cubic spinel ZnAl2S4 by r²SCAN → calculated band gap 2.92 eV; vs measured: band gap = 3.42 eV (spinel)
ordered GaAs0.25P0.75 (No. 215) by r2SCANh → calculated band gap 2.03 eV; vs measured: GaAs0.25P0.75 (alloy, F-43m): band gap = 2.12 eV (300 K, indirect, single-crystal epitaxial film, optical measurement)